Calculated properties

Task: estimate the PBE0-D3(BJ)//ωB97X-D3(BJ) result for the electron-induced dipolar dissociation of gaseous SiHBr₃ into Br⁻ and SiHBr₂⁺ (remark: not checked against measurements).
Answer: thermochemical threshold energy at 0 K 8.26 eV

Q: What does CCSD(T)//ωB97X-D3(BJ) give for the gas-phase dissociative ionization e⁻ + CH2=C=O → CO⁺ + CH2 + 2 e⁻ (parent molecule: ketene)?
A: The thermochemical threshold energy at 0 K is 17.26 eV.

Q: What does ωB97M-V//ωB97X-D3(BJ) give for the electron-induced loss of a singly charged fluorine cation from gas-phase IrOF₄ leaving neutral IrOF₃ and 2 free electrons (remark: not checked against measurements)?
A: The thermochemical threshold energy at 0 K is 19.93 eV.

Q: What does CCSD(T)//ωB97X-D3(BJ) give for the dissociation of gas-phase C₂F₅I on electron capture into neutral F and a loose fragment complex of overall formula CF₂ICF₂⁻ (parent molecule: pentafluoroiodoethane) (remark: not checked against measurements)?
A: The thermochemical threshold energy at 0 K is 2.11 eV.

Q: What does ωB97M-V//ωB97X-D3(BJ) give for electron-impact polar dissociation of Fe(PF₃) gas to PF₃⁻ + Fe⁺ (remark: not checked against measurements; a ground state's spin is unsure)?
A: The thermochemical threshold energy at 0 K is 8.20 eV.

Task: estimate the ωB97M-V//ωB97X-D3(BJ) result for the gas-phase dissociative ionization e⁻ + Ru(chd) → Ru⁺ + chd + 2 e⁻ (chd: 1,3-cyclohexadiene) (remark: not checked against measurements; unsure, as CCSD(T) disagrees; an atom's spin-orbit lowering may be too small).
Answer: thermochemical threshold energy at 0 K 9.14 eV

Q: What does PBE0-D3(BJ)//ωB97X-D3(BJ) give for the CN⁺ + O + 2e⁻ channel in electron ionization of gaseous NCO (parent molecule: the neutral radical of the isocyanato ligand) (remark: not checked against measurements)?
A: The thermochemical threshold energy at 0 K is 20.09 eV.

Q: What does CCSD(T)//ωB97X-D3(BJ) give for the gas-phase dissociative ionization e⁻ + Ti(OMe)3 → Ti(OMe)2⁺ + OCH3 + 2 e⁻ (remark: not checked against measurements)?
A: The thermochemical threshold energy at 0 K is 11.21 eV.